Simulation summary

RPBE ΔSCF on r²SCAN+rVV10 geometries predicts that a surface Ru atom (bonded to 6 Al and 4 Ru, and to O of the adsorbate; 0.1 Å above the adsorbate-free surface's top heavy atom; one of 2 alike) beside reacted N2O (split into N2 (on Ru) and O (on Al and Ru)) on bare RuAl(110) (coverage 1.00 per nm²) (remark: its lab check passed, but had no case like this; other products may be lower) has a core-level Ru 3d5/2 binding-energy shift (relative to the substrate's own line) of 0.36 eV.